DFT results

* PtPdSi2 (space group Pmn21, orthorhombic): DFT-PBE average DOS within approximately ±0.2 eV of the Fermi level 0.242 states/eV per atom
* Cd3Zn3TeS2Se3(10-10) (space group P31m, trigonal), 6.3 Å slab: DFT (LDA) valence band maximum below the vacuum level 5.9 eV